When the Sb_Te defect in AgBiTe2 in #166 (1/14 substitution) is calculated with hybrid DFT (HSE06), the density of electronic states g(E) within roughly 0.4 eV on either side of the Fermi level is 0.236 states/eV per atom. We ran DFT-PBEsol on the Fe_La^{0} defect in LaTi2FeO6 in #146 (40 atoms per supercell, pure elements as reference) and found that its ΔEf is 5.51 eV. When In3AsS2 in #71 is calculated with DFT (r2SCAN), the density of electronic states g(E) within roughly 0.4 eV on either side of the Fermi level is 0.242 states/eV per atom. When an atomically thin sheet of CoTeMoO6 in #18 (1L nanosheet) is calculated with HISS (remark: not the ground state), the net spin moment is 0.33 μ_B/atom.